Computed values

RPBE//rev-vdW-DF2 predicts that the reaction Ir(MeCp)(chd)* → Ir(chd)* + (MeCp)* on Ir(111) precovered with 5.6 NH per nm² (1.61 nm² cell, chd: 1,3-cyclohexadiene) (remark: the layer has a lower arrangement that the search missed; the search may have missed a lower arrangement of the layer; the clean surface's value is doubtful; DFT didn't follow the whole path; it binds differently on the clean surface) has a change in transition-state energy from the clean surface, with both energies relative to the gas of 1.01 eV.
rev-vdW-DF2 gives the reaction Mo((CH3)3CN)2(N(CH3)2)2* + O* → Mo(CH3C(CH2)(CH3)N)((CH3)3CN)(N(CH3)2)2* + OH* on Mo(321) precovered with 7.8 O per nm² (1.67 nm² cell) (remark: this method missed its lab check on clean surfaces' barriers; the layer rearranges into a higher form than its reference, and a lower one may exist; the clean surface's cell may differ in width) a change in transition-state energy from the clean surface, with both energies relative to the gas of 1.98 eV.